Simulation summary

CoPt4Ni [P4/mmm], +1.5% uniaxial strain along [100] / EAM (force field) (remark: without LO-TO splitting) / highest phonon wavenumber at q = 0 (without LO–TO splitting): 236 cm⁻¹
BaCuIrNi [R3m], (0001) biaxial strain, ε = +0.8% / DFT (r2SCAN) (remark: without LO-TO splitting) / highest phonon wavenumber at q = 0 (without LO–TO splitting): 230 cm⁻¹
MgSe4Tl2 [P-42m] / DFT (r2SCAN) (remark: without LO-TO splitting) / highest phonon wavenumber at q = 0 (without LO–TO splitting): 289 cm⁻¹
Sc2MnAuC [P4/mmm], at 2 GPa / MACE-MPA-0 (machine-learned potential) (remark: not the ground state; without LO-TO splitting) / highest phonon wavenumber at q = 0 (without LO–TO splitting): 583 cm⁻¹
As3In6NP2 [P3m1], (0001) biaxial strain, ε = -2% / PET-OMAD-S (machine-learned potential) (remark: without LO-TO splitting) / highest phonon wavenumber at q = 0 (without LO–TO splitting): 502 cm⁻¹
antiperovskite OSnSr3 [Pm-3m], (001) biaxial strain, ε = +2.4% / MACE-MPA-0 (machine-learned potential) (remark: without LO-TO splitting) / highest phonon wavenumber at q = 0 (without LO–TO splitting): 243 cm⁻¹
Sc4Ga3N7 [R3m], on the lattice of Sc4In3N7 / DFT-PBEsol (remark: without LO-TO splitting) / highest phonon wavenumber at q = 0 (without LO–TO splitting): 583 cm⁻¹
La2NiP2 [I4/mmm], under biaxial strain of +3% in the (100) plane, other dimensions fixed / DFT-PBEsol (remark: without LO-TO splitting) / highest phonon wavenumber at q = 0 (without LO–TO splitting): 394 cm⁻¹
Ag2Sc3Zn [P4/mmm], at the lattice parameters of Sc3Cu2Zn / hybrid DFT (HSE06) (remark: without LO-TO splitting) / highest phonon wavenumber at q = 0 (without LO–TO splitting): 232 cm⁻¹
Cu2HfSe5Sr2 [C2/m] / DFT (r2SCAN) (remark: without LO-TO splitting) / highest phonon wavenumber at q = 0 (without LO–TO splitting): 210 cm⁻¹
SnSi5 [Cmc21] / DFT-PBEsol (remark: without LO-TO splitting) / highest phonon wavenumber at q = 0 (without LO–TO splitting): 503 cm⁻¹
L12 Au3Ni [Pm-3m] / DFT-PBEsol (remark: without LO-TO splitting) / highest phonon wavenumber at q = 0 (without LO–TO splitting): 177 cm⁻¹